{"formula": "monoclinic TiSi2O6", "sg": "C2/c, #15", "case": "phosphorus dopant on a silicon site (P_Si)", "xc": "r2SCAN with HSE06 band edges", "trap level E_t − E_v (0/+) [eV]": 4.22, "donor ionization energy (0/+) [eV]": 1.00}
{"formula": "AgCu2PS4", "sg": "I-42m", "case": "interstitial Ag", "xc": "HSE", "trap level E_t − E_v (-/+) [eV]": 1.84, "trap depth E_c − E_t (-/+) [eV]": 0.69}
{"formula": "rhombohedral InF3", "sg": "R-3c, #167", "case": "zinc dopant on an indium site (Zn_In)", "xc": "HSE", "remark": "further charges may be stable", "acceptor ionization energy (-/0) [eV]": 1.67, "trap depth E_c − E_t (-/0) [eV]": 4.78}
{"formula": "zinc-blende SiGe", "sg": "F-43m", "case": "P on Si's site next to P on Si's site, an ordered alloy", "xc": "r²SCAN", "remark": "P_Si–P_Si(+2) can rearrange into a lower defect; P_Si–P_Si can rearrange into a lower defect", "trap level E_t − E_v (+/2+) [eV]": 0.64}
{"formula": "tetragonal HfBa2Se2S2", "sg": "I4/mmm, #139", "case": "chromium dopant on a hafnium site (Cr_Hf)", "xc": "r2SCAN+rVV10 with HSE06 band edges", "remark": "further charges may be stable", "acceptor ionization energy (-/0) [eV]": 0.35, "trap depth E_c − E_t (-/0) [eV]": 1.06}
{"formula": "feldspar-type Ga2SrSi2O8", "case": "fluorine dopant on an oxygen site (F_O), site (0.14, 0.46, 0.39), multiplicity 8, Wyckoff letter f", "xc": "HSE", "trap level E_t − E_v (-/+) [eV]": 4.59, "trap depth E_c − E_t (-/+) [eV]": 1.27}
{"formula": "tetragonal In2CdGeAs4", "sg": "I-42m, #121", "case": "praseodymium dopant on a cadmium site (Pr_Cd)", "xc": "r2SCAN+rVV10 with HSE06 band edges", "remark": "4f levels left out", "trap level E_t − E_v (0/+) [eV]": 0.46, "donor ionization energy (0/+) [eV]": 0.00}
{"formula": "orthorhombic Hf2CuLaN4", "sg": "Cmcm, #63", "case": "hydrogen interstitial defect (H_i)", "xc": "r2SCAN with HSE06 band edges", "trap level E_t − E_v (0/+) [eV]": 1.00, "donor ionization energy (0/+) [eV]": 0.00}
{"formula": "ilmenite-type VCuO3", "sg": "R-3, #148", "case": "interstitial copper (Cu_i)", "xc": "HSE", "trap level E_t − E_v (0/+) [eV]": 0.57, "donor ionization energy (0/+) [eV]": 0.88}
{"formula": "chalcopyrite BeGeP2", "case": "oxygen dopant on a phosphorus site (O_P)", "xc": "r2SCAN with HSE06 band edges", "trap level E_t − E_v (0/+) [eV]": 0.33, "donor ionization energy (0/+) [eV]": 1.29, "acceptor ionization energy (-/0) [eV]": 1.05, "trap depth E_c − E_t (-/0) [eV]": 0.57}
{"formula": "monoclinic CdCa9O10", "sg": "C2/m, #12", "case": "lithium dopant on a cadmium site (Li_Cd)", "xc": "r2SCAN with HSE06 band edges", "remark": "further charges may be stable", "acceptor ionization energy (-/0) [eV]": 0.91, "trap depth E_c − E_t (-/0) [eV]": 4.18}
{"formula": "arsenopyrite FeAsS", "case": "nitrogen dopant on a sulfur site (N_S)", "xc": "r2SCAN with HSE06 band edges", "remark": "further charges may be stable", "trap level E_t − E_v (+/2+) [eV]": 0.51, "trap depth E_c − E_t (+/2+) [eV]": 0.78, "trap level E_t − E_v (0/+) [eV]": 0.55, "donor ionization energy (0/+) [eV]": 0.73, "acceptor ionization energy (-/0) [eV]": 0.75, "trap depth E_c − E_t (-/0) [eV]": 0.53}
{"formula": "tetragonal ordered BeTe0.6Se0.4", "sg": "I-4m2, #119", "case": "nitrogen dopant on a selenium site (N_Se)", "xc": "r2SCAN with HSE06 band edges", "acceptor ionization energy (-/0) [eV]": 0.11, "trap depth E_c − E_t (-/0) [eV]": 2.55}
{"formula": "HgCd2Se3", "sg": "Cc", "case": "interstitial H", "xc": "DD-RSH-CAM", "trap level E_t − E_v (0/+) [eV]": 1.27, "donor ionization energy (0/+) [eV]": 0.00}
{"formula": "hexagonal Ga2CaAs2", "sg": "P63/mmc, #194", "case": "tellurium dopant on an arsenic site (Te_As)", "xc": "DD-RSH-CAM", "trap level E_t − E_v (0/+) [eV]": 0.48, "donor ionization energy (0/+) [eV]": 0.01}
{"formula": "tetragonal AlInCu2Se4", "sg": "I-4, #82", "case": "selenium vacancy (V_Se)", "xc": "HSE", "trap level E_t − E_v (0/2+) [eV]": 0.24, "trap depth E_c − E_t (0/2+) [eV]": 1.22}